DFT results

rhombohedral AcCr₃(BO₃)₄ [R32] by hybrid DFT (HSE06) => max abs(m) in Cr atomic spheres 2.44 μ_B
rhombohedral Pu₂Br₄F [R-3m] by r2SCAN+U => volume-normalized absorption cross section of a small nanosphere in water (400–700 nm) 2.9 μm²/μm³, volume-normalized absorption cross section of a small nanosphere in water (700–1350 nm) 0.49 μm²/μm³
tetragonal In₅Se [P4/mmm] by DFT (r2SCAN) => bulk elastic modulus 34 GPa
monoclinic Cs₆InP₃ [P2₁/m] by r2SCAN+rVV10 => volume 36.9 A^3/atom
monoclinic Tl₃Pm₂ErTe₆ [C2/m] by r2SCAN+rVV10 => mean Bader atomic volume of thallium 32.0 Å^3, mean Bader atomic volume of promethium 20.8 Å^3, mean Bader atomic volume of erbium 17.2 Å^3, mean Bader atomic volume of tellurium 43.8 Å^3
rhombohedral CsTl₂LaF₆ [R3] by DFT (r2SCAN) => enthalpy of formation -3.06 eV atom⁻¹
tetragonal ScMg₃Ni₄ [P4/mmm] by DFT (r2SCAN) => lightness in the CIE L*a*b* color space 78, CIE a* 3, CIE b* 13, chroma C* 14
hexagonal Te₂Se [P6₃/mmc] by r2SCAN+rVV10 => real part of the dielectric function at 633 nm -32, ε″(633 nm) 21